r2SCAN predicts that monoclinic intermetallic K4Pb9 (P21/m) has a conduction-band effective mass 6° off the bc-plane normal of 0.68 mₑ, an electron effective mass along [010] of 0.83 mₑ and an electron effective mass in a direction tilted 6 degrees from the c axis of 1.2 mₑ.
r2SCAN gives monoclinic calcium lanthanum tantalum oxide (Ca2LaTaO6) (Pc) an electron effective mass along [010] of 1.4 mₑ, a conduction-band effective mass normal to the (001) plane of 1.9 mₑ and a me* along a of 2.4 mₑ.
r²SCAN+rVV10 predicts that CsCaScBr6 (P312) has an effective mass of conduction electrons within the a–b plane of 25 mₑ and an effective electron mass in the c direction of 33 mₑ.
r²SCAN+rVV10 predicts that monoclinic palladium gold bromide (Pd2AuBr6) (C2/m) has an electron effective mass along [010] of 0.60 mₑ, an electron effective mass at 7° from the normal to the ab plane of 1.5 mₑ and an effective electron mass at 7° to the a direction of 3.8 mₑ.
r²SCAN+rVV10 gives monoclinic C5H5CdIN6O (P21/c) an electron effective mass along [010] of 3.5 mₑ and an electron effective mass at 10° from the normal to the ab plane of 18 mₑ.
r²SCAN+rVV10 gives orthorhombic KHg(CN)2Cl·H2O (Pnma) a me* along a of 0.46 mₑ and an electron effective mass along [010] of 0.54 mₑ.
r2SCAN gives monoclinic lithium platinum oxide (Li2PtO3) (C2/m) an electron effective mass at 26° from the normal to the ab plane of 1.0 mₑ, an electron effective mass along [010] of 1.3 mₑ and an effective electron mass at 26° to the a direction of 3.5 mₑ.
r²SCAN+U predicts that monoclinic strontium chromium oxide (SrCrO3) (P21/m) has a me* (5° from [101]) of 20 mₑ and an electron effective mass along [010] of 34 mₑ.